Computed values

* transition state of the gas-phase silylation Mo((CH3)3CN)2Cl2 + Si2H6 → Mo((CH3)3CN)2(SiH3)Cl + SiH3Cl, singlet path: ωB97X-D3(BJ) d(Mo–Cl) of the breaking bond 2.45 angstrom, order of the breaking molybdenum-chlorine bond from Mayer analysis 0.73, breaking Si–Si bond length 2.66 angstrom, Si-Si Mayer bond order (breaking bond) 0.46, Mo···Si separation in the nascent bond 2.65 angstrom, Mo–Si Mayer bond order (forming bond) 0.55
* gas-phase reaction ReCp(CO)2(NCMe) → ReCp(CO)2 + MeCN, NCMe: acetonitrile: a collision-limit estimate on ωB97M(2)//PBE0-D3(BJ) (remark: not checked against measurements) upper-bound log10 k(p→∞) at 200 °C, with k in s⁻¹ -2.1, upper-bound log10 k(p→∞) at 300 °C, with k in s⁻¹ 1.4
* hydroxylated monoclinic ZrO2(-111), with 4.5 bridging OH per nm², band of the bend of OH bonded to Hf and two Zr (the lower in wavenumber of 2 such; one mode per cell) at the reacting site before the step O-HfCl3* + H2O → O-HfCl2(OH)* + HCl (earlier: HfCl4 binds at O-H and loses Cl as HCl), 1.3 nm² cell: rev-vdW-DF2 (remark: not checked against measurements) surface-normal component of the infrared intensity per cell 7.7 km/mol
* single Co adatom on Mo(110) with 0.25 ML Ta substituted into the top layer: transition-state theory on PBEsol with r2SCAN+rVV10's prefactor (remark: not checked against measurements; functionals disagree on its spin; the added element's arrangement is assumed) single-path hopping rate in the most favorable direction at 25 °C 1.5 s⁻¹, single-path hopping rate in the most favorable direction at 100 °C 430 s⁻¹, single-path hopping rate in the most favorable direction at 250 °C 270000 s⁻¹, single-path hopping rate in the most favorable direction at 400 °C 9.5e+06 s⁻¹
* ruthenium at the Σ7 (111) twist boundary in face-centered cubic copper, substituting on the most open Cu site, one solute atom per 1.16 nm²: DFT-r2SCAN (remark: this method missed its lab check) dopant or impurity segregation energy, bulk Cu substitutional site as zero (negative if trapped) 0.11 eV
* solid Lu(phen)(acac)3, molecular crystal, space group P21/c, 4 formula units per primitive cell, hypothetical packing copied from the Er analogue: r2SCAN+rVV10//rev-vdW-DF2 (remark: the same calculation in rev-vdW-DF2 missed its lab check on differences between like compounds) static energy of sublimation ΔE_sub, phonons and molecular vibrations excluded 202.1 kJ mol⁻¹, ΔH_sub(298 K) estimated as ΔE_static − 2RT 197.1 kJ mol⁻¹
* amorphous oxide with a metal composition of In:Ga:Zn = 1:3:2, O atom (neighbours Ga at 1.78 Å (which has 4 O), In at 2.04 Å (5 O), In at 2.13 Å (5 O)), defect-free, quenched sample 8, 1 eV broadening, energy scale calibrated to ZnO's measured peak: r2SCAN with half a core hole (remark: not checked against measurements; a learned potential made the glass) oxygen K-edge photoabsorption cross section at peak 1 of 2 0.79 Mb, absolute height of the 2nd of 2 peaks in the oxygen K-edge absorption spectrum 1.22 Mb
* non-crystalline GeSe, reaction Ge-Ge + H2S → Ge-SH + H-Ge of one molecule with one Ge-Ge bond, at one 2.59 Å bond picked for a low transition state, with the attacked Ge bonded to 3 Se and 1 Ge, and the leaving Ge to 2 Se and 2 Ge at angles of 95°, 100° and 168° to the bond: r2SCAN+rVV10 (remark: a learned potential made the glass; other bonds change too) reaction-energy zero-point correction ΔZPE (free gas and pristine glass as reference) 0.04 eV
* ZnInGaO4 (R3m, no. 160), ordered model: DFT-HSE06 on-site IFC of Ga (softest axis) 17.0 eV/Å², on-site IFC of Ga (intermediate axis) 20.2 eV/Å², on-site IFC of Ga (stiffest axis) 20.2 eV/Å²
* Ti2AlN (P63/mmc), MAX-phase structure, in tension along [10-10], other stresses relaxed: DFT-PBEsol (remark: the same calculation in r2SCAN missed its lab check) ideal tensile strength σ_ideal at the first Cauchy stress maximum 26.2 GPa
* wurtzite AlN, Li atom occupying an Al lattice site, net spin 2 μB at charge 0 and 1 μB at charge -1: DFT-HSE06 (remark: such values missed their lab check) reorganisation energy λ for q = 0, starting at the q = -1 equilibrium geometry 0.66 eV, HR factor, q = 0, starting at the q = -1 geometry 10, ħΩ (charge 0, 0/-1 configuration coordinate) 55 meV, reorganisation energy λ for q = -1, starting at the q = 0 equilibrium geometry 0.73 eV, HR factor, q = -1, starting at the q = 0 geometry 10, ħΩ (charge -1, 0/-1 configuration coordinate) 62 meV
* HF-induced Ge–O bond scission in GeF3-OSi(OH)3 (a cluster representing germanium silicate) in water, 3 further explicit waters, etchant at 1 mol/L, an alternative to the lowest path found, associative path: PBE0-D3(BJ)/SMD//B3LYP-D4 (remark: this method missed its lab check; rough, as a constrained structure stands in for a saddle) Δ‡G at 25 °C (greatest increase from the reactants or any preceding local minimum) 46.5 kJ mol⁻¹
* HfN (Fm-3m, no. 225), interstitial He diffusion: r2SCAN+rVV10 + harmonic transition-state theory on rescaled r2SCAN geometries and vibrations (remark: not checked against measurements; most of the impurity would be trapped at vacancies, so a measured diffusivity would be lower) log₁₀ D (D in m²/s) at 100 °C -21.5, log₁₀ D (D in m²/s) at 400 °C -14.7, log₁₀ D (D in m²/s) at 800 °C -11.5, diffusion Ea (local Arrhenius slope, 400 °C) 1.14 eV, base-10 logarithm of the Arrhenius prefactor for diffusion in m²/s at 400 °C -6.2
* P-4m2 Si3Ge with 7.5×10²⁰ S atoms/cm³ occupying 2.08% of the Si positions, ordered alloy, periodic array of neutral dopants, site beside 2 Si and 2 Ge, at the undoped r2SCAN lattice, site symmetry mm2, no spin-orbit coupling: TASK on r2SCAN geometries (remark: not checked against measurements; another form is close in energy, and other methods may prefer it; its carriers are neither clearly free nor bound) change in VBM energy due to doping, with the host atom cores as reference -0.117 eV, band-unfolding weight of the VBM state 94 %, S-projected weight of the valence-band edge 2.1 %, energy shift of the bottom of the conduction band on doping, with the cores of the host atoms lined up -0.093 eV, band-unfolding weight of the CBM state 92 %, projection of the CBM state onto S 3.4 %
* hydroxylated anatase TiO2(001), with 4.7 terminal OH per nm², surface Ti atom (bonded to 5 O, and to N of the adsorbate; 1.4 Å below the adsorbate-free surface's top heavy atom) beside intact adsorbed HfCp(NMe2)3, coverage 0.78 per nm²: PBEsol ΔSCF on r2SCAN+rVV10 geometries (remark: its lab check passed, but had no case like this; the real surface's full reconstruction is left out; its calibration, in a metal, may not carry over; at best metastable, as a reacted form is lower; less sure, as electrons probably drifted into a level that the hole pulls down; less sure for a transition metal in a compound) BE(Ti 2p3/2) relative to E_vac of the surface prior to adsorption (single-line experimental calibration) 462.82 eV
* bare β-Ga2O3(010), band of the skeletal bend at N bonded to two C and two Ga (mixed with the Ga-N stretch of N bonded to two C and two Ga; skeletal bend at Ga bonded to N and three O; one mode per cell) at the reacting site after the step SiMe3(NMe2) → SiMe3* + NMe2*, 1.4 nm² cell: r2SCAN+rVV10 (remark: the product may have lower forms) relative weight of the specified vibration in the band 31 %
* amorphous oxide with a metal composition of In:Ga:Zn = 2:1:2, O atom (neighbours Ga at 1.86 Å (which has 5 O), In at 2.13 Å (5 O), In at 2.17 Å (6 O)), defect-free, quenched sample 5, 1 eV broadening, energy scale calibrated to ZnO's measured peak: r2SCAN with half a core hole (remark: not checked against measurements; a learned potential made the glass) oxygen K-edge photoabsorption cross section at peak 1 of 3 0.96 Mb, absolute height of the 2nd of 3 peaks in the oxygen K-edge absorption spectrum 0.90 Mb, absolute height of the 3rd of 3 oxygen K-edge absorption peaks 0.84 Mb
* [Hg(C2O4)(OH)(H2O)]⁻ in aqueous solution, seesaw, singlet, ligand bound by 2 carboxyl O; ligand, in any protonation state: oxalate: B3LYP-D4/C-PCM with 12 explicit outer waters average Hg–O(carboxyl) bond length 2.308 angstrom, average mercury–hydroxide bond distance 2.042 angstrom, mean Hg–O(water) bond distance 2.684 angstrom, no. of H-bonds donated to outer H₂O 3, number of hydrogen bonds accepted from outer-sphere water molecules 7
* clean C54-TiSi2(001), C atom (in CF; bonded to F, and to 2 Si and 2 Ti of the surface) of reacted CF2 (split into CF (on Si and Ti) and F (on Ti)), coverage 0.64 per nm²: RPBE ΔSCF on r2SCAN+rVV10 geometries (remark: its lab check passed, but had no case like this; the thin slab distorts; the surface is metastable, as it has a lower form; other products may be lower) EB(C 1s) (EF = 0, calibrated to one experimental line) 284.73 eV
* hydroxylated hexagonal La2O3(0001), with 10.0 OH per nm², I atom (in H2ISi; bonded to Si) of reacted SiH2I2 (split into H2ISi (on O) and I (on La)), coverage 0.83 per nm²: r2SCAN ΔSCF on r2SCAN+rVV10 geometries (remark: its lab check passed, but had no case like this; one of several forms of this termination; the surface is metastable, as it has a lower form; other products may be lower; a little less sure, as it converged slowly) BE(I 3d5/2) relative to E_vac of the surface prior to adsorption (single-line experimental calibration) 623.87 eV
* amorphous Ga-Zn-O with Ga:Zn = 1:5, O atom (bonded to 1 Ga and 2 Zn; 3.06 Å from the defect) at an O vacancy with one H 2.4 Å away (charge -1; as H on metal; the missing O was bonded to 4 Zn; the metals nearest to the vacant site are Zn at 1.6 Å, Zn at 1.6 Å, Zn at 1.8 Å, Zn at 2.3 Å and Zn at 3.2 Å): HSE06 on r2SCAN geometries (remark: such values missed their lab check; a learned potential made the glass; the structure isn't a minimum in HSE06; it may ionize in a larger cell; metals trap two of the electrons, and in HSE06 such forms are almost never as stable as charge +1) C_Q(¹⁷O) 4.93 MHz
* amorphous Ga-Zn oxide (Ga:Zn = 1:1), Zn atom (neighbours O at 1.94, 1.96, 1.96 and 1.96 Å; nearest metal Ga at 3.11 Å; 3.59 Å from the defect) at an O vacancy (charge +2; the missing O was bonded to 2 Ga and 1 Zn; nearest metals Ga at 2.0 Å, Ga at 2.1 Å, Zn at 2.1 Å, Ga at 2.2 Å and Ga at 3.2 Å): LAK on r2SCAN geometries (remark: such values missed their lab check; a learned potential made the glass; includes a lasting rearrangement of the glass) electric quadrupole interaction constant C_Q(⁶⁷Zn) -9.5 MHz, asymmetry parameter of the nuclear quadrupole interaction 0.54
* InAl3As4 (P-43m), interstitial Ta, an ordered alloy: DFT-r2SCAN Q_Bader(Ta), q = +2 0.74 e, Q_Bader(Ta), q = +1 0.48 e, Q_Bader(Ta), q = 0 0.17 e, Q_Bader(Ta), q = -1 -0.10 e
* reaction of ScH2Cl with H2 to form ScH3 and HCl in the gas phase: r2SCAN-D4//ωB97X-D3(BJ) (remark: the same calculation in ωB97M-V missed its lab check on transition metals' reaction enthalpies) ΔH_rxn at 298 K 230.2 kJ mol⁻¹